Computed values

1. Bi2GeO5 (Pnma): HSE06 theoretical smallest direct gap 3.59 eV, theoretical band-gap energy (incl. SOC) 2.82 eV [experiment: Bi2GeO5 (orthorhombic, Cmc21): optical gap = 3.35 eV (powder, nanostructure, from absorption edge near 370 nm, nanosheet microflowers, UV-vis diffuse reflectance)]
2. Ag2HgS4Si (Pna21): HSE06 theoretical smallest direct gap 1.97 eV